Computed values

r²SCAN run on NaEuCr2O8 in I-4m2, No. 119 finished: net magnetic moment μ = 0.0 μ_B/atom
r²SCAN run on Sc6Co5Cu in Immm, No. 71 finished: net magnetic moment μ = 0.2 μ_B/atom